Calculated properties

We ran HSE on tetragonal YAgTe2 (P-421m, No. 113) and found that its calculated smallest valence-to-conduction band separation at the same k-point is 1.49 eV and its calculated band gap with SOC is 1.41 eV.